DFT results

Calculations on an Al atom (bonded to 2 C and Cl, and to N of the surface) of intact adsorbed AlMe2Cl on amorphous Si₃N₄ bearing 4.3 NH₂ groups and 4.3 NH groups per square nanometer (surface coverage 0.86 nm⁻²) with r2SCAN ΔSCF on r2SCAN+rVV10 geometries (remark: its lab check passed, but had no case like this; one small patch, and a learned potential made the glass; the surface is metastable, as it has a lower form; its calibration, in a metal, may not carry over) yield an E_B(Al 2p3/2) (adsorbate-free surface E_vac = 0, calibrated to one experimental line) of 77.02 eV.